atomic silicon incorporated interstitially just below the (110)-oriented Nb surface, 1.6 Si atoms/nm², most stable site 2.15 to 4.3 Å deep by rev-vdW-DF2 (remark: metastable, as a structure with a displaced host atom lies lower) -> height of Si above the clean surface's top atoms -3.40 Å, distance from Si to the nearest Nb 2.31 Å, Bader charge of Si -0.92 e